Calculated properties

Compound & Symmetry & Functional & Remark & Highest zone-center phonon frequency [cm-1] \\
\hline
KAgO2 & P21/c & DFT (PBEsol) & without LO-TO splitting & 546 \\